1. a-InGaO (In:Ga = 1:1), Ga atom (neighbours O at 1.84, 1.88 and 1.92 Å; H at 1.55 Å; nearest metal In at 3.02 Å; 1.55 Å from the defect) at interstitial H (charge -1; as H on metal; nearest metals Ga at 1.5 Å, In at 2.3 Å, Ga at 3.2 Å, In at 3.3 Å and Ga at 3.3 Å): HSE06 ΔSCF on r²SCAN geometries (remark: not checked against measurements; a learned potential made the glass; usually not the lowest form at this charge; without the cell's charged background, about 0.2 eV higher per unit of positive charge) core-level Ga 2p binding-energy shift (relative to its element's mean in the defect-free film) -0.09 eV
2. In-Ga-Zn oxide (amorphous, 1:2:1 metal atomic ratio), O atom (of a hydroxyl; neighbours Ga at 1.87 Å (which has 4 O), Zn at 2.10 Å (5 O); H at 0.985 Å; 0.98 Å from the defect) at interstitial H (charge +1; as a hydroxyl; nearest metals Ga at 2.4 Å, Ga at 2.8 Å, Ga at 2.8 Å, Zn at 2.8 Å and Ga at 2.9 Å): r2SCAN (remark: such values missed their lab check; a learned potential made the glass; includes a lasting rearrangement of the glass; the sign means little, as η is near 1) quadrupole coupling C_Q of ¹⁷O 5.42 MHz, field-gradient asymmetry η 0.83
3. fluorinated monoclinic HfO2(-111), with 18.3 F per nm², surface Hf atom (bonded to 3 O and 4 F, and to F of the adsorbate; 2.1 Å below the adsorbate-free surface's top heavy atom) beside intact adsorbed XeF2, coverage 0.76 per nm²: r²SCAN on r²SCAN+rVV10 geometries (remark: the surface is metastable, as it has a lower form; a bond of the surface opens) Bader charge of Hf (ground state) 2.74 e, Bader charge of Hf (with the core hole, counting its charge) 2.93 e
4. amorphous In-Ga oxide (In:Ga = 1:5), O atom (bonded to 1 In and 2 Ga; 2.99 Å from the defect) at interstitial H (charge -1; as H on metal; nearest metals Ga at 1.7 Å, In at 1.8 Å, Ga at 2.3 Å, In at 2.8 Å and Ga at 3.6 Å): LAK on r²SCAN geometries (remark: such values missed their lab check; a learned potential made the glass; usually not the lowest form at this charge) quadrupole coupling C_Q of ¹⁷O 4.65 MHz
5. bare GaN(10-10), Cl atom (bonded to Ga of the surface) of reacted Si2Cl6 (split into Cl4Si2 (on Ga and N) and 2 × Cl (on Ga)), coverage 1.01 per nm²: PBEsol ΔSCF on r²SCAN+rVV10 geometries (remark: its lab check passed, but had no case like this; other products may be lower) core-level Cl 2p3/2 binding energy (from the vacuum level of the adsorbate-free surface, calibrated to one measured line) 202.89 eV
6. adsorbed Ni monomer on compressively strained Au(111) (1.5%, biaxial): transition-state theory on r²SCAN+rVV10 (remark: not checked against measurements) rate per path of hopping in the easiest direction (25 °C) 1.9e+10 s⁻¹, rate per path of hopping in the easiest direction (100 °C) 5.4e+10 s⁻¹
7. the reaction Ni(tmeda)(C2H5)Cl* + H* → Ni(tmeda)Cl* + C2H6* on Al-terminated Ni2Al3(10-11), tmeda: tetramethylethylenediamine: optB88-vdW//rev-vdW-DF2 (remark: this method puts whole depositions too far uphill; a bond is so stretched that an adsorbate may be little more than its pieces; a pose with a barely broken bond is lower) reaction energy (each species adsorbed separately) -1.19 eV
8. germanium-I, In_Ge-N_Ge pair, at the measured lattice, charge 0, C3v symmetry, local vibrational mode: the highest of 2, 2-fold degenerate: PBEsol harmonic wavenumber (64-site cell, one k-point) 419 cm-1
9. bare β-Ga2O3(010), ordered monolayer of C6H6O (R-OH → RO* + H*, R = phenyl, H* on a surface anion), coverage 1.46 molecules nm⁻², 1 per surface cell: optB88-vdW on rev-vdW-DF2 geometries (remark: not checked against measurements; the uncoated surface has a lower, rebuilt form; includes a rearrangement of the surface) reaction energy per molecule (from the uncoated surface and the gas, negative if favourable) -2.78 eV
10. amorphous Si3N4 (F: 4.3 nm⁻², NH: 4.3 nm⁻²), N atom (bonded to H and 2 C, and to Si of the surface; donating an H bond to N) of intact adsorbed HNMe2, adsorption density 0.86 nm⁻²: PBEsol ΔSCF on r²SCAN+rVV10 geometries (remark: not checked against measurements; one small patch, and a learned potential made the glass; the surface is metastable, as it has a lower form) core-level N 1s binding-energy shift (relative to N bonded to H and 2 C in gaseous HNMe2) 0.73 eV
11. saddle point for C diffusing into stepped Ru(10-15), 1.0 carbon atoms nm⁻², on the path linking the energetically preferred shallow (≤ 2.15 Å) and deeper (2.15–4.3 Å) subsurface positions: rev-vdW-DF2 height of C above the clean surface's top atoms -4.78 Å, distance from C to the nearest Ru 1.84 Å, Bader charge of C -0.63 e
12. Bi substituting for Ta in amorphous Ta75Si25, mean across local environments, one per site: RPBE on r²SCAN geometries (remark: not checked against measurements; a learned potential made the glass) substitution energy (against bulk Bi and bulk Ta) 2.70 eV